We ran DD-PBE0 on HSE06 geometries on the (Ti_Hf + Y_Hf) complex in monoclinic hafnium dioxide (charge 0, spin 1/2, about C1 symmetry, nucleus: Hf with 7 O at 2.00 to 2.30 Å, 2.17 Å from the atom with the most spin) (remark: a lower, rearranged state exists; the isotropic part lacks core polarization) and found that its A_iso(¹⁷⁷Hf) is -19.3 MHz and its axial part (A∥ − A_iso)/2 of the ¹⁷⁷Hf hyperfine tensor is 0.83 MHz.